* orthorhombic GeS2 (Cmc2_1): r2SCAN+rVV10 K_0 28 GPa [experimental value: GeS2 (amorphous): bulk modulus = 13.5 GPa]
* Y3CS (C2/m): DFT-PBEsol K_0 80 GPa
* monoclinic C5V6 (C2/m): DFT (r2SCAN) K_0 248 GPa
* orthorhombic N8Si4VW (Pmma): DFT (r2SCAN) K_0 107 GPa
* trigonal AlPSi (P3m1): r2SCAN+rVV10 K_0 93 GPa
* rhombohedral HfN2Sc (R-3m): DFT (r2SCAN) K_0 244 GPa
* orthorhombic AgRb2Se4V (Fddd): r2SCAN+rVV10 K_0 20 GPa
* HBO2 (P21/c): DFT (r2SCAN) K_0 27 GPa
* MAX-phase GaNTi2: DFT-PBEsol K_0 172 GPa [experimental value: bulk modulus = 189 GPa (anvil cell compression)]
* tetragonal MoO4Pb (I4_1/amd): DFT (r2SCAN) K_0 70 GPa [experimental value: MoO4Pb (wulfenite, I41/a): bulk modulus = 70.8 GPa (single crystal, 298 K, adiabatic)]
* tetragonal As2BeO6 (P4_2/mnm): DFT (r2SCAN) K_0 224 GPa
* orthorhombic Mg5Rh6Tl (Immm): DFT (r2SCAN) K_0 134 GPa
* ErHg2In (Fm-3m): DFT (LDA) K_0 83 GPa
* Na2PbNiO4 (I212121): r2SCAN+U K_0 111 GPa
* rhombohedral AlLiN28Si13W7 (R3): DFT (r2SCAN) K_0 107 GPa
* cubic Be4CuSi (F-43m): DFT-PBEsol K_0 124 GPa
* tetragonal Ag8Ga4La (I4/mcm): DFT-PBEsol K_0 91 GPa
* monoclinic Li4MoO5 (C2/c): r2SCAN+U K_0 79 GPa
* cubic Al2K8O7 (Pa-3): DFT (r2SCAN) K_0 45 GPa
* β-LiPb (Pm-3m): DFT (r2SCAN) K_0 35 GPa
* Ni4Al3Ge (Im-3m): DFT (r2SCAN) K_0 180 GPa
* orthorhombic B4WY (Cmmm): r2SCAN+rVV10 K_0 231 GPa
* orthorhombic Al7CuGeSc3 (Pmmm): DFT (r2SCAN) K_0 96 GPa
* Ir2Te5 (P1): r2SCAN+rVV10 K_0 86 GPa
* BaTeF6 (P21/c): r2SCAN+rVV10 K_0 41 GPa
* orthorhombic S4SrTb2 (Pnma): r2SCAN+rVV10 K_0 60 GPa
* triclinic LaMo5ReS6Se2 (P1): DFT (r2SCAN) K_0 80 GPa
* hexagonal NiSbY (P6_3mc): DFT (r2SCAN) K_0 97 GPa
* trigonal S6ScTa2 (P-31m): r2SCAN+rVV10 K_0 43 GPa
* cubic C12N4Si15 (I-43m): DFT (r2SCAN) K_0 216 GPa
* Mg13O12(O2) (R-3): DFT (r2SCAN) K_0 160 GPa
* Cu3Co2RhO6 (C2/m): r2SCAN+U K_0 192 GPa